Computed values

amorphous In-Zn-O with In:Zn = 1:1, O atom (bonded to 4 In; 3.08 Å from the defect) at interstitial H (charge -1; as H on metal; nearest metals Zn at 1.7 Å, In at 1.8 Å, Zn at 2.5 Å, In at 2.8 Å and Zn at 3.3 Å) by r²SCAN (remark: not checked against measurements; a learned potential made the glass; usually not the lowest form at this charge; without the cell's charged background, about 0.2 eV higher per unit of positive charge; with the core hole its sign may differ) -> initial-state O 1s core-level binding energy shift relative to the O average in the defect-free film 0.30 eV, O 1s binding energy shift in the initial-state approximation, relative to the same atom without the defect -0.28 eV
XeF2 adsorbed on α-cristobalite SiO2(101) with 2.4 OSiMe3 and 2.4 OH per nm², coverage 0.61 per nm², reacted: split into Xe (unbound), F (on Si) and CH3F (with CH3 from the surface, unbound), 2 Xe-F bonds opened by r²SCAN+rVV10 (remark: not checked against measurements; one of several forms of this termination; other products may be lower) -> reactive adsorption energy E<sub>ads</sub> vs. gas-phase adsorbate (more negative = stronger binding) -5.41 eV
InGaZnO<sub>4</sub> quenched into the amorphous state at 3 K ps⁻¹, O atom (bonded to 2 In, 1 Ga and 1 Zn; 2.85 Å from the defect) at an O vacancy holding two H (charge 0; as two H on metals; the missing O was bonded to 2 In and 1 Ga; nearest metals Ga at 1.9 Å, In at 2.0 Å, In at 2.5 Å, Zn at 3.1 Å and Ga at 3.4 Å) by LAK on r²SCAN geometries (remark: such values missed their lab check; a learned potential made the glass) -> ¹⁷O QCC (C_Q) 4.05 MHz
clean (100) surface of silicon with p(2×2) ordering of buckled dimers, surface Si atom (bonded to 3 Si, and to C of the adsorbate; 0.2 Å below the adsorbate-free surface's top heavy atom) beside reacted SiMe3(OMe) (split into C3H9OSi (on Si) and CH3 (on Si)), coverage 0.85 per nm² by HSE06 ΔSCF on r²SCAN+rVV10 geometries (remark: its lab check passed, but had no case like this; other products may be lower) -> Si 2p3/2 XPS binding energy referred to the vacuum level of the surface before adsorption and calibrated to a single measured peak 104.30 eV, XPS chemical shift of Si 2p3/2 from the substrate component 0.01 eV
HF adsorbed on Ni-terminated δ-Ni<sub>2</sub>Si(100) (axes b < a < c) by r²SCAN+rVV10//rev-vdW-DF2 (remark: the same calculation in rev-vdW-DF2 missed its lab check) -> E<sub>ad</sub> (negative = bound) -0.40 eV
Sn<sub>4</sub>Pt (Ccce, no. 68), r2SCAN structure, axes c < a < b by LAK -> Fermi velocity averaged over the Fermi surface 7.01 ×10⁵ m/s
a free-standing (-101) film of 8 cation layers cut from monoclinic (P21/c) HfO2, with 4 H2O taken up on each face per 35 Å² cell by r²SCAN+rVV10 (remark: not checked against measurements; some molecules are loosely bound and turn easily; sensitive to the arrangement of H) -> magnitude of the vacuum-level step across the film 0.01 eV, ionisation energy change ΔIE from the bare film (bulk band-edge reference, two-face average) -0.94 eV
decomposition of surface-bound CH<sub>2</sub>C(O)CHNCH<sub>2</sub>O to surface-bound CH<sub>2</sub>C(O)CHNCHO and hydrogen adatom on Cu(111) by rev-vdW-DF2 (remark: this method missed its lab check) -> intrinsic activation energy of the surface step, from the adsorbed reactant 0.94 eV
a parallel bilayer of MoSe2 sliding from AbA BcB to AbA CaC stacking, under a vertical pressure of 4 GPa, sites lettered from the bottom, anions in capitals by LDA (remark: not checked against measurements) -> shear domain wall energy (Frenkel-Kontorova model) 1.614 eV/nm, Frenkel-Kontorova tensile soliton energy 2.567 eV/nm, tensile DW width (FK model) 3.53 nm
Si–Cl cleavage reaction of SiCl<sub>2</sub>(OH)-Cl with HF<sub>2</sub>⁻ in water, 3 further explicit waters, etchant at 1 mol/L, associative path by ωB97M-V/SMD//B3LYP-D4 (remark: this method missed its lab check) -> ΔE<sub>elec</sub> of the reactant complex vs. separated reactants -37.7 kJ mol⁻¹, E<sub>elec</sub> rel. to isolated reactants (TS1, Si-F formation/H transfer) -31.9 kJ mol⁻¹, electronic energy of INT (adduct) relative to infinitely separated reactants -89.7 kJ mol⁻¹, ΔE<sub>elec</sub> of the Si–Cl bond-breaking transition state TS2 vs. separated reactants -78.9 kJ mol⁻¹, electronic energy of the product complex relative to the isolated reactants -147.6 kJ mol⁻¹
the gas-phase reaction TeMe(OSiMe3) → TeMe + OSiMe3 by a collision-limit estimate on ωB97M(2)//PBE0-D3(BJ) (remark: not checked against measurements; spin-orbit coupling is treated only roughly) -> log10 of the upper limit to the high-pressure-limit rate constant (s⁻¹) at 200 °C -12.2, log10 of the upper limit to the high-pressure-limit rate constant (s⁻¹) at 300 °C -6.8, log10 of the upper limit to the high-pressure-limit rate constant (s⁻¹) at 400 °C -3.0
S + Re system (two neutral atoms in free space), lowest electronic state found, relative to the separate atoms by scalar-relativistic ωB97M-V (remark: not checked against measurements) -> two-body interaction energy at 0.25 Å separation 11047.6 eV, two-body interaction energy at 0.3 Å separation 7041.3 eV, two-body interaction energy at 0.35 Å separation 4712.9 eV, two-body interaction energy at 0.4 Å separation 3266.7 eV, two-body interaction energy at 0.45 Å separation 2306.3 eV, two-body interaction energy at 0.5 Å separation 1656.2 eV
Ba- and Mo-codoped o-HfO<sub>2</sub> (Pca2₁), Ba at 6.25% and Mo at 6.25% of the cation sublattice, stress-free, one quasi-random Hf28Ba2Mo2O64 cell by r²SCAN (remark: not checked against measurements) -> average high-frequency dielectric constant ε<sub>∞</sub> 4.86
tetragonal (P42/nmc) Hf0.75Zr0.25O2 with uncompensated vacancies on 4.69% of the O sites, stress-free, one quasi-random Hf24Zr8O61 cell by r²SCAN+rVV10 -> density 9.447 g/cm^3, ω<sub>eff</sub> of the polar phonons 158 1/cm
the gas-phase ion-pair formation e⁻ + C2H5Br → CH3CHBr⁺ + H⁻ + e⁻, parent molecule: bromoethane by r²SCAN-D4//ωB97X-D3(BJ) (remark: not checked against measurements) -> reaction threshold energy from thermochemistry at 0 K 11.08 eV
polar orthorhombic (Pca21) ZrO2 with Y on 3.12% of the cation sites and Ta on 3.12% of the cation sites, stress-free, one quasi-random Zr30YTaO64 cell by HSE06 on r²SCAN+rVV10 geometries (remark: not checked against measurements) -> calculated bandgap (counting any defect levels) 5.3 eV